DFT results

a collision-limit estimate on PBE0-D3(BJ) gives the gas-phase reaction FeF2 → FeF + F (remark: not checked against measurements; a ground state's spin is unsure) a log10 of an upper bound on the high-pressure rate constant in s⁻¹ at 200 °C of -43.0, a log10 of an upper bound on the high-pressure rate constant in s⁻¹ at 300 °C of -32.5 and a log10 of an upper bound on the high-pressure rate constant in s⁻¹ at 400 °C of -25.2.
r2SCAN+rVV10 with HSE06 band edges predicts that a substitutional Nb impurity at the Hf site (Nb_{Hf}) in 1T-hafnium disulfide (space group P-3m1) (under the most favourable growth conditions for the dopant, Δμ_Nb = -3.17 eV and Δμ_Hf = -4.91 eV relative to the elemental phases) (remark: not checked against measurements) has an E_form at the VBM (q = +1) of -0.44 eV, an E_form at the VBM (q = 0) of 0.67 eV, an E_form at the VBM (q = -1) of 2.07 eV and a defect formation energy E^f for a mid-gap Fermi level of 0.49 eV.
harmonic transition-state theory on optB88-vdW//rev-vdW-DF2 gives the reaction CH2CHC* → CHCHC* + H* on Si-terminated ZrSi2(021) (axes c < a < b) (remark: the same calculation in rev-vdW-DF2 missed its lab check on barriers) a log10 of the forward rate coefficient in s⁻¹ at 200 °C of 3.5, a log10 of the forward rate coefficient in s⁻¹ at 300 °C of 5.2, a log10 of the forward rate coefficient in s⁻¹ at 400 °C of 6.3 and a log10 of the backward rate constant in site⁻¹ s⁻¹ at 300 °C and unit coverages of 0.2.
HSE gives a vacancy of Si in HfSiO4 (space group I41/amd) (charge -1, spin 1/2, about C1 symmetry, nucleus: O with 1 O at 1.31 Å and 2 Hf at 2.17 to 2.30 Å, 1.31 Å from the atom with the most spin) an integrated p spin density inside the atomic PAW sphere of 0.207 electrons.
r2SCAN + Landauer transport gives Si-terminated fluorite CoSi2(111) joined to a like-terminated fluorite CoSi2(111) slab through 11.4 × 10¹⁴ atoms cm⁻² of carbon (bottom layer named first, in-plane close-packed rows parallel, upper lead aligned with lower lead) (remark: this method missed its lab check on sharp joins of pure metals; an idealized interface; a lower structure may exist) an ASR (area-specific resistance) of 2.85 fΩ m², a R̄ of 70.2 % and a specific Landauer conductance (per unit area) of 0.2465 ×10¹⁵ S/m².
LAK on r2SCAN+rVV10 geometries gives 2H-phase WS2 (P63/mmc) with 6.25% substitution of Cl for S (dopant density 2.3×10²¹ cm⁻³) (ordered uncharged dopants in a bulk layered crystal, r2SCAN+rVV10-optimized lattice of the undoped material, spin-orbit effects ignored) (remark: not checked against measurements; dopant states pin the Fermi level, so the carrier count is an estimate) a Cl contribution to the conduction band minimum of 3.9 % and a conduction band edge spin splitting (minority minus majority) of 0.131 eV.
HSE06 ΔSCF on r2SCAN geometries predicts that In on Si's site next to Pt on Si's site in diamond cubic Si (space group Fd-3m) (charge +1, atom: Si with 1 Pt at 2.34 Å and 3 Si at 2.36 to 2.37 Å, 2.3 Å from the defect) (remark: such values missed their lab check; one k-point can split like atoms by about 0.3 eV; the frozen core may make Si's shifts 10 to 20% too large; less sure, as charge may have moved towards the hole) has a Si 2p core-level shift relative to the perfect crystal of 0.58 eV.
r2SCAN-D4//ωB97X-D3(BJ) predicts that gaseous SeHEt (name: ethylhydridoselenium) (remark: this method's mean absolute error is over its lab check's limit) has a vertical ionization energy of 8.73 eV.
scalar-relativistic r2SCAN predicts that a neutral Cs atom interacting with a neutral Au atom in vacuum (lowest-energy state found, with respect to the isolated atoms) (remark: not checked against measurements) has an interatomic potential energy U(r) at r = 1.5 Å of 39.60 eV, an interatomic potential energy U(r) at r = 1.6 Å of 25.56 eV, an interatomic potential energy U(r) at r = 1.8 Å of 9.985 eV, an interatomic potential energy U(r) at r = 2 Å of 2.977 eV, an interatomic potential energy U(r) at r = 2.2 Å of -0.252 eV and an interatomic potential energy U(r) at r = 2.4 Å of -1.792 eV.
HISS gives interstitial Cl in non-crystalline In-Ga oxide of metal ratio In:Ga = 2:1 (at a site where it rests at charge -1 as a chloride ion, with Cl bonded to Ga at 2.51 Å, Fermi level at the conduction band minimum, against ½Cl2) (remark: a learned potential made the glass; not checked against measurements; one site in one model) a ΔE_f (charge -1) of -0.65 eV.
PBEsol ΔSCF on r2SCAN geometries predicts that C on O's site in monoclinic HfO2 (space group P21/c) (charge +4, on the O site with 3 Hf at 2.04 to 2.14 Å, atom: O with 1 C at 1.31 Å and 3 Hf at 2.22 to 2.59 Å, 1.3 Å from the defect) (remark: such values missed their lab check) has an O 1s core-level shift relative to the same site in the perfect crystal of 3.87 eV and an O 1s core-level binding energy shift relative to the average over O sites in the perfect crystal of 3.63 eV.
r²SCAN predicts that an O atom (bonded to 1 Ga and 2 Zn; 1.71 Å from the defect) at interstitial H (charge +1; as a hydroxyl; nearest metals Zn at 2.3 Å, Ga at 2.5 Å, Zn at 2.5 Å, In at 2.6 Å and Zn at 2.9 Å) in amorphous multicomponent oxide with In, Ga and Zn cations in a mole ratio of 1:1:4 (remark: not checked against measurements; a learned potential made the glass; includes a lasting rearrangement of the glass; without the cell's charged background, about 0.2 eV higher per unit of positive charge; with the core hole its sign may differ) has an initial-state chemical shift of the O 1s binding energy from its mean in the defect-free film of 0.06 eV and an initial-state contribution to the O 1s binding energy shift, referenced to the same atom with no defect present of 0.53 eV.